amorphous SnO2, reaction Sn-O + H2 → Sn-H + H-O of one molecule with one Sn-O bond, at one 1.93 Å bond picked for a low transition state and for a low product, with the attacked Sn bonded to 5 O, and the leaving O to 2 Sn at an angle of 128° to the bond, in the product / r²SCAN+rVV10 (remark: a learned potential made the glass; reducing the cations instead may be far more favourable; the attacked bond doesn't fully break) / Sn–O distance for the scissile bond (attacked to departing atom) 2.10 angstrom / separation between the Sn under attack and the incoming molecule's attacking H 1.75 angstrom / r(attacking H···transferred H) 2.74 angstrom / O···H distance (leaving atom to transferred atom) 0.98 angstrom
amorphous In-Ga-Zn oxide (In:Ga:Zn = 3:1:2), Ga atom (neighbours O at 1.85, 1.87 and 1.89 Å; nearest metal Zn at 2.89 Å; 1.78 Å from the defect) with the most spin in its sphere at an O vacancy with one H 3.6 Å away (charge 0; as H on metal; the missing O was bonded to 3 In and 1 Ga; the metals nearest to the vacant site are Zn at 1.7 Å, Ga at 1.8 Å, In at 2.5 Å, Zn at 2.9 Å and Zn at 3.5 Å) / HSE06 on r²SCAN geometries (remark: not checked against measurements; a learned potential made the glass; this method's Ga and In couplings were 30 to 70% too small in two measured radicals; the isotropic part lacks core polarization; this form is never the stable one in HSE06) / Ga-69 isotropic HFCC 1611 MHz / ⁶⁹Ga hyperfine tensor eigenvalue closest to zero 1545 MHz / ⁶⁹Ga hyperfine coupling A$_{yy}$ (intermediate-magnitude principal value) 1546 MHz / largest-magnitude principal value of the ⁶⁹Ga hyperfine tensor 1742 MHz
hydroxylated α-cristobalite SiO$_{2}$(101) (single silanols, 4.9 OH/nm²), band of the Si-O stretch of OH bonded to Si (mixed with the bend of OH bonded to Si; antisymmetric Si-O stretch of OH bonded to Si; 5 modes per cell) at the reacting site before the step Si-O-H* + HfCl4 → Si-O-HfCl3* + HCl (earlier: SiCl4 binds at O-H and loses Cl as HCl, then H2O replaces the grafted group's Cl with OH, releasing HCl (three times)), slab model with a cell area of 1.6 nm² / DFT-PBEsol (remark: not checked against measurements; rough, from few k-points) / infrared band strength per cell, summed over the two in-plane axes 740 km/mol
otherwise H-covered Si(001)-2×1, band of the symmetric B-H stretch of BH2 bonded to two Si (one mode per cell) at the reacting site after the step BH3(g) → BH2* + H* (at neighbouring atoms of two dimers in one row (bare Si and bare Si)), 2.4 nm² cell / rev-vdW-DF2 (remark: the product may have lower forms) / average length of the stretching bonds 1.205 angstrom